Calculated properties

formula; symmetry; method; result
intermetallic Mg3Sc4; Fmmm, No. 69; SOGGA11; density of states within about 0.4 eV of the Fermi level 1.250 states/eV per atom
Pd2Ni3PtSi4 (palladium nickel platinum silicide); Amm2, No. 38; r²SCAN; "density of states within about 0.4 eV of the Fermi level 0.173 states/eV per atom; shear modulus (Hill average) 57.39 GPa; Young's modulus (Hill average) 157.2 GPa; energy of mixing from PdNi2Si2 and PdPt2Si2 in the P4/mbm structure 21.23 meV/atom; Poisson's ratio (Hill average) 0.370; longitudinal speed of sound in a polycrystal 5.491 km/s"